First-principles data

PBEsol run on rock-salt BaO, Ce_{Ba}, with 25% cerium (remark: doubtful: the moment doesn't fit the electron count, so bands are partly filled on this k-mesh) finished: M_tot per cell = 1.585 μB, largest local magnetic moment (spin contribution) = 0.996 μB
LDA run on Zn₂Cr₃GaSe₈ (zinc chromium gallium selenide) (space group R-3m, rhombohedral), neutral Gaᵢ, 28-site supercell (remark: not the ground state; doubtful: the moment doesn't fit the electron count, so bands are partly filled on this k-mesh) finished: M_tot per cell = 17.37 μB, largest local magnetic moment (spin contribution) = 2.703 μB